First-principles data

amorphous InGaZnO4 with a low mass density of 5.53 g cm⁻³, O atom (bonded to 1 Ga and 2 Zn; 3.88 Å from the defect) at an O vacancy (charge +2; the missing O was bonded to 1 In, 1 Ga and 2 Zn; nearest metals Ga at 2.4 Å, In at 2.5 Å, Zn at 2.5 Å, Zn at 2.8 Å and Ga at 3.2 Å) by LAK on r²SCAN geometries (remark: such values missed their lab check; a learned potential made the glass) => NQCC C_Q for ¹⁷O 4.63 MHz
amorphous In2O3, O atom (bonded to 3 In; to 4 In without the defect; 3.76 Å from the defect) at interstitial H (charge +1; as a hydroxyl; nearest metals In at 2.6 Å, In at 2.6 Å, In at 2.7 Å, In at 3.1 Å and In at 3.3 Å) by LAK on r²SCAN geometries (remark: such values missed their lab check; a learned potential made the glass) => NQCC C_Q for ¹⁷O 4.42 MHz
a-In–Ga–Zn–O with cation ratio In:Ga:Zn = 3:2:1, O atom (of a hydroxyl; neighbours Ga at 2.15 Å (which has 6 O), In at 2.26 Å (5 O), In at 2.40 Å (5 O); H at 0.998 Å; 1.0 Å from the defect) at interstitial H (charge -1; as a hydroxyl; nearest metals Ga at 2.4 Å, Zn at 2.6 Å, In at 2.7 Å, Ga at 2.8 Å and In at 2.9 Å) by LAK on r²SCAN geometries (remark: such values missed their lab check; a learned potential made the glass; it may ionize in a larger cell; metals trap two of the electrons, and in HSE06 such forms are almost never as stable as charge +1) => NQCC C_Q for ¹⁷O -4.77 MHz, asymmetry parameter η of the electric field gradient tensor 0.58
amorphous Ga2O3, O atom (bonded to 3 Ga; 2.81 Å from the defect) at interstitial H (charge -1; as H on metal; nearest metals Ga at 1.6 Å, Ga at 2.4 Å, Ga at 2.6 Å, Ga at 2.9 Å and Ga at 2.9 Å) by r2SCAN (remark: such values missed their lab check; a learned potential made the glass; the structure isn't a minimum in HSE06; usually not the lowest form at this charge) => NQCC C_Q for ¹⁷O 5.96 MHz, asymmetry parameter η of the electric field gradient tensor 0.32